compound; symmetry; functional; calculated band gap [eV]
ReTeS; F-43m; HSE06 hybrid DFT; 0.57
Au3SBr; R3m; HSE06 hybrid DFT; 2.84